[r2SCAN+rVV10 with HSE06 band edges] wurtzite CdS in P63mc, interstitial Pd, with the pure elements as reservoirs (remark: a lower state may be missing; not checked against measurements): formation energy (E_F = E_g/2) = 1.26 eV, defect charge state q (E_F at midgap) = 0.00 e
[r2SCAN with a full core hole] amorphous Ga-Zn mixed oxide with a molar Ga-to-Zn ratio of 2:1, O atom (neighbours Zn at 1.86 Å (which has 4 O), Ga at 1.89 Å (5 O), Ga at 1.92 Å (5 O)), defect-free, quenched sample 5, 1 eV broadening, energy scale calibrated to ZnO's measured peak (remark: not checked against measurements; a learned potential made the glass): oxygen K-edge photoabsorption cross section at peak 1 of 3 = 1.35 Mb, O K-edge absorption cross section at the 2nd of 3 peaks = 0.88 Mb, O K-edge XANES intensity at the top of peak 3 of 3 (as a cross section) = 0.46 Mb
[TASK] Si vacancy near the interface of a HfO2/SiO2 stack on Si(110), 0.8 Å into the Si from interface 1, the upper (110) face of Si against SiO2, at a site bonded to 1 O + 3 Si (remark: one site in one model; one charge is only metastable; includes a wider rearrangement of the stack; the same calculation in HSE06 missed its lab check): +2/+1 trap level above the silicon valence band edge = -0.33 eV, +2/0 trap level above the silicon valence band edge = -0.69 eV, +1/0 trap level above the silicon valence band edge = -1.06 eV
[r2SCAN with semicore states] non-crystalline In–Ga–Zn oxide with [In]:[Ga]:[Zn] = 3:1:1, Zn atom (bonded to 4 O at 1.88 to 2.01 Å), defect-free, quenched sample 6 (remark: such values missed their lab check; a learned potential made the glass): C_Q(⁶⁷Zn) = 21.8 MHz
[HSE06 hybrid DFT] ferroelectric lithium metatantalate in R3c, Br_O center (remark: the host's gap is unsure; this method missed its lab check): transition level (+3/+1) above E_v = 1.47 eV, transition level (+3/+1) below E_c = 3.95 eV, donor level (+1/0) above E_v = 5.18 eV, donor level (+1/0) below E_c = 0.25 eV
[r2SCAN with a full core hole] amorphous Ga-Zn mixed oxide with a molar Ga-to-Zn ratio of 1:1, O atom (neighbours Ga at 1.89 Å (which has 4 O), Ga at 1.90 Å (4 O), Ga at 1.99 Å (4 O), Zn at 2.48 Å (4 O); 2.62 Å from the defect) at an O vacancy (charge +2; the missing O was bonded to 1 Ga and 3 Zn; nearest metals Ga at 2.2 Å, Zn at 2.7 Å, Zn at 2.8 Å, Zn at 2.8 Å and Zn at 3.1 Å) (remark: such values missed their lab check; a learned potential made the glass; includes a lasting rearrangement of the glass): ΔE_onset (O K-edge XAS, relative to the same atom without the defect) = 0.37 eV, centre-of-gravity shift of the O K-edge absorption spectrum with respect to the same atom in the defect-free cell = -0.19 eV
[r2SCAN+rVV10//rev-vdW-DF2] CH2OH on Mo(110) in the presence of preadsorbed acac (2.3 ligands/nm²), 1.75 nm² cell, acac: acetylacetonate (remark: the same calculation in rev-vdW-DF2 missed its lab check on clean surfaces; the layer has a lower arrangement that the search missed; the clean surface's cell may differ in width): shift in adsorption energy vs. the clean surface (positive if weaker) = 0.25 eV
[HSE06 on r2SCAN geometries] amorphous In-Ga oxide (In:Ga = 1:5), Ga atom (bonded to 4 O; to 5 O without the defect; 2.44 Å from the defect) at an O vacancy (charge +2; the missing O was bonded to 1 In and 2 Ga; nearest metals Ga at 2.2 Å, Ga at 2.4 Å, Ga at 2.8 Å, Ga at 2.8 Å and In at 2.9 Å) (remark: such values missed their lab check; a learned potential made the glass): ⁷¹Ga quadrupolar coupling constant C_Q = -16.6 MHz
[rev-vdW-DF2] bilayer of GaSe-type Ga2SeTe (Se-Ga-Ga-Te from the bottom) on ZrSe2 in AbC AccA stacking, sites lettered from the bottom, anions in capitals, strained to a common lattice (remark: not checked against measurements; rough, as the gap is nearly or fully closed): E_VBM − E_vac (top side) = -4.957 eV, CBM energy referenced to the top-surface vacuum level = -4.891 eV
[r2SCAN on r2SCAN+rVV10 geometries] α-cristobalite SiO2(101) slab with single (Q3) silanols at a coverage of 4.9 nm⁻², Si atom (in H5N2Si; bonded to 2 H and N, and to O of the surface) of the adsorbed product of the step O-SiH3* + N2H4 → O-SiH2(NHNH2)* + H2 (earlier: SiH3(NiPr2) binds at O-H and loses NiPr2 as HNiPr2), coverage 0.61 per nm² (remark: the product may have lower forms): Q_Bader of Si (ground state) = 2.91 e, atoms-in-molecules (AIM) charge on Si with the core vacancy present and its charge counted = 2.54 e, screening electrons gained by the adsorbate with the core hole (Bader count, which overstates charge transfer) = 0.22
[LAK on r2SCAN geometries] amorphous In-Zn mixed oxide with a molar In-to-Zn ratio of 1:3, Zn atom (neighbours O at 1.97, 2.00 and 2.09 Å; H at 1.67 Å; nearest metal Zn at 2.88 Å; 1.67 Å from the defect) at an O vacancy with one H 2.2 Å away (charge -1; as H on metal; the missing O was bonded to 1 In and 3 Zn; the metals nearest to the vacant site are Zn at 1.6 Å, In at 1.9 Å, Zn at 2.1 Å, Zn at 2.2 Å and Zn at 3.2 Å) (remark: such values missed their lab check; a learned potential made the glass; the structure isn't a minimum in HSE06; it may ionize in a larger cell; metals trap two of the electrons, and in HSE06 such forms are almost never as stable as charge +1): C_Q(⁶⁷Zn) = 22.4 MHz, electric-field-gradient (EFG) asymmetry η = 0.73
[r2SCAN+rVV10] hydroxylated monoclinic HfO2(-111) surface (2.3 terminal OH/nm², 2.3 bridging OH/nm²), C atom (in C10H24N3W; bonded to N and 3 C; C-N 1.50 Å, C-C 1.53 to 1.54 Å) of the adsorbed product of the step O-H* + W(NtBu)2(NMe2)2 → O-W(NtBu)2(NMe2)* + HNMe2, coverage 0.76 per nm² (remark: the product may have lower forms): height above the topmost non-hydrogen atom of the adsorbate-free surface = 1.8 Å
[DD-PBE0 on HSE06 geometries] m-zirconium(IV) oxide, Hf_Zr-La_Zr, charge 0, spin 1/2, about C1 symmetry, nucleus: Hf with 7 O at 2.02 to 2.50 Å, part of the defect, 2.04 Å from the atom with the most spin (remark: a lower, rearranged state exists): net spin within the atom's Voronoi cell = -0.014 electrons
[CCSD(T)//ωB97X-D3(BJ)] the gas-phase dissociative electron attachment e⁻ + Mo(NtBu)Me → Mo(NtBu)⁻ + CH3 (remark: not checked against measurements; some of this molecule's thresholds have a large triples correction): E_th (thermochemical, 0 K) = 1.98 eV
[HSE06 hybrid DFT] 4H-SiC in P63mc, B on C's site next to Mg on Si's site, 4H polytype, charge -2, spin 1/2, on the quasi-cubic site of C and the quasi-cubic site of Si, about C3v symmetry, nucleus: C with 3 Si at 1.81 to 1.82 Å and 1 Mg at 2.07 Å, 3.43 Å from the atom with the most spin, mean of 3 alike: A(¹³C) principal value (smallest in magnitude) = 9.12 MHz, A(¹³C) principal value (second largest in magnitude) = 9.14 MHz, principal ¹³C hyperfine coupling constant of largest magnitude = 16.8 MHz, core-polarization contribution to the ¹³C isotropic hyperfine coupling constant = -2.30 MHz
[CCSD(T)//ωB97X-D3(BJ)] NbCl4(PH3) + Cl⁻ channel of DEA to gaseous NbCl5(PH3) (remark: not checked against measurements): E_th (thermochemical, 0 K) = -0.60 eV
[PBEsol on r2SCAN+rVV10 geometries] polar o-phase (Pca21) Hf0.5Zr0.5O2 (101) film with 8 layers of metal ions and vacuum on both sides, polar axis c, Hf and Zr in alternate planes, with 1 × (O replaced by 2 Cl) on each face per 37 Å² cell (remark: not checked against measurements; includes the effect of the field from its faces' net charge; the bare film is only metastable; it may have no barrier to the lower form; only metastable): ΔE per O → 2 Cl exchange vs. the bare slab (HCl in, H2O out, negative if favorable) = -2.447 eV
[ωB97M-V/SMD//B3LYP-D4] aqueous cleavage of the Si-O bond of Si-OH at a corner of the cage Si4O6, whose other corners bear H (a cluster model of SiO2) by HF2⁻, 3 further explicit waters, etchant at 1 mol/L, associative path (remark: this method missed its lab check): ΔE‡_el (separated reactants → TS1, Si-F bond formation) = -35.0 kJ mol⁻¹, electronic energy of the second transition state relative to the separated reactants (Si-F forms and 3 H transfers) = -37.8 kJ/mol, relative electronic energy of the second intermediate (adduct, separated reactants set to zero) = -101.5 kJ mol⁻¹, electronic energy of the third saddle point (Si-O breaking) relative to the separated-reactant limit = -74.0 kJ mol⁻¹
[DFT-LDA] Hf0.5Zr0.5O2:Eu (Pca2₁, 12.5% cation-site substitution, 3.12% of O sites vacant for charge balance), stress-free, one quasi-random Hf14Zr14Eu4O62 cell (remark: not checked against measurements): mean optical dielectric constant = 5.18
[r2SCAN meta-GGA] scandium trialuminide in Pm-3m, L12 structure, under a constant hydrostatic pressure of 8 GPa, in tension along [100], other stresses relaxed, stress and strain counted from the hydrostatic state (remark: past the first instability in r2SCAN): bond length d of the most stretched Al–Al pair at a tensile strain of 17.5% = 3.038 Å, bond length d of the most stretched Al–Al pair at a tensile strain of 20% = 3.073 Å, bond length d of the most stretched Al–Al pair at a tensile strain of 22.5% = 3.109 Å, bond length d of the most stretched Al–Al pair at a tensile strain of 25% = 3.146 Å, bond length d of the most stretched Al–Al pair at a tensile strain of 27.5% = 3.181 Å, bond length d of the most stretched Al–Al pair at a tensile strain of 30% = 3.218 Å
[rev-vdW-DF2] SiHCl3/Si-terminated TaSi2(10-12) with an Br precoverage of 7.9 nm⁻², 1.53 nm² cell (remark: this method missed its lab check on clean surfaces; the surface itself rearranges; an adsorbed state may be short-lived; the layer has a lower arrangement that the search missed; may include a further rebuilding of the surface): shift in adsorption energy vs. the clean surface (positive if weaker) = 0.06 eV
[ωB97M-V on a saddle from the learned potential OrbMol-v2] gas-phase reaction between RuOF4 and GeH3 yielding RuOF3 and GeH3F by abstraction (remark: not checked against measurements; DFT didn't confirm this saddle): electronic energy of the doublet transition state relative to the separated reactants = -253.9 kJ mol⁻¹
[r2SCAN meta-GGA] non-crystalline In–Ga–Zn oxide with [In]:[Ga]:[Zn] = 1:4:1, O atom (bonded to 3 Ga; 2.53 Å from the defect) at an O vacancy holding two H (charge +2; as one H on metal and a hydroxyl; the missing O was bonded to 2 Ga and 1 Zn; nearest metals Ga at 1.9 Å, Ga at 2.2 Å, Zn at 2.6 Å, Ga at 3.0 Å and Ga at 3.6 Å) (remark: such values missed their lab check; a learned potential made the glass): electric quadrupole coupling constant C_Q of the O-17 nucleus = 6.00 MHz, electric-field-gradient (EFG) asymmetry η = 0.17
[r2SCAN meta-GGA] Ge-doped InGaZnO4 (R3m, 4% of Zn sites, 4.9×10²⁰ cm⁻³), crystal with Ga and Zn in separate layers, periodic array of neutral dopants, at the undoped r2SCAN lattice, no spin-orbit coupling (remark: the same calculation in HSE06 missed its lab check): calculated doping-induced change in the separation of the host-like conduction and valence band edges = -0.053 eV
[HISS] indium gallium zinc oxide in P2/m, Hf_In-F_i, with its cations ordered, on the In site with 6 O neighbours at a mean 2.19 Å, net spin 1 μB at charge +1 and 0 μB at charge 0, in a metastable form at charge +1 (remark: one vibration describes it poorly; such barriers missed their lab check, and real ones can be far lower): classical activation energy for electron capture at charge +1, from the CC diagram = 0.08 eV, non-radiative electron-capture barrier by Marcus theory, starting from charge state +1 = 0.17 eV, classical barrier to hole trapping by the defect in charge state 0, from configuration-coordinate curves = 0.05 eV, nonradiative hole capture barrier in the Marcus approximation, charge state 0 before capture = 0.10 eV
[RPBE on rescaled r2SCAN geometries] rhenium in P63/mmc, isolated 1.19 nm thick (10-10) slab, 10 atomic layers, both faces Re-terminated and cut 0.80 Å above the next layer, 300 K, current along [0001] (remark: not checked against measurements): ballistic conductance per unit width G/W = 16.0 G₀/nm, ballistic Landauer conductance per cross-sectional area G/A = 1.03 ×10¹⁵ S/m², ballistic conductance per area normalized to the bulk value = 0.689, conductivity relative to bulk at the same constant relaxation time = 0.442
[RPBE ΔSCF on r2SCAN+rVV10 geometries] pristine Cu(100), C atom (bonded to 3 H and C) of intact adsorbed EtSH, coverage 0.99 per nm² (remark: not checked against measurements; the hole is probably overscreened in this small cell): core-level C 1s binding-energy shift (relative to C bonded to 3 H and C in gaseous EtSH, after adding the adsorbate-free surface's work function) = -0.89 eV
[r2SCAN meta-GGA] C vacancy with added H near the interface of nitrided SiO2 on the polar faces of 4H-SiC, 3.8 Å into the 4H-SiC from interface 1, the Si face, (0001), of 4H-SiC against nitrided SiO2 (remark: one site in one model; one charge is only metastable; the passivant doesn't stay bonded at the defect; the defect moves or rebonds away from this site; the same calculation in HSE06 missed its lab check): E(-1/-2) − E_V in terms of the 4H-SiC valence band edge = 2.82 eV
[rev-vdW-DF2] subsurface interstitial B under the Ni-terminated δ-Ni2Si(100) surface, axes b < a < c, 1.9 B atoms/nm², most stable site up to 2.15 Å deep: largest shift in a host atom's position = 1.02 Å, energy cost of distorting the host lattice = 0.61 eV
[RPBE//r2SCAN+rVV10] otherwise H-terminated GaN(0001), reaction Zn(C2H5)2(g) + NH2* → NH(ZnC2H5)* + C2H6(g) (exchange with a surface group; the two bonds swap partners) at a surface Ga atom, H on three top atoms in four, a neighbouring Ga bears H, 1.05 nm² cell (remark: not checked against measurements; a barrierless path may exist; a higher saddle may lie on the way; the saddle covers only a later part of the step; the surface rearranged as it relaxed): activation energy from the start of the reaction path = 1.30 eV, transition state energy with respect to the isolated reactants = 0.59 eV, overall energy barrier including desorption (largest rise from any state to a later one) = 1.30 eV
[HSE06 ΔSCF on r2SCAN+rVV10 geometries] clean β-Ga2O3(010) slab, surface O atom (bonded to H and 2 Ga; 0.1 Å below the adsorbate-free surface's top heavy atom) beside reacted HCOOH (split into CHO2 (on Ga) and H (on O)), coverage 0.73 per nm² (remark: its lab check passed, but had no case like this; the surface is metastable, as it has a lower form; other products may be lower): O 1s core ionization energy (relative to the vacuum level of the surface with no adsorbate, calibrated using one experimental peak) = 538.61 eV, oxygen 1s core-electron binding energy shift (ΔCEBE) from the same level in the substrate = 2.32 eV
[RPBE on r2SCAN geometries] tungsten monocarbide in P-6m2, Ga impurity, rich limits set by the pure elements or spontaneous vacancies, ignoring other compounds (remark: not checked against measurements): activation energy for interstitial diffusion at equilibrium under W-rich conditions, referenced to the most stable site = 5.41 eV, activation energy for interstitial diffusion at equilibrium under C-rich conditions, referenced to the most stable site = 5.82 eV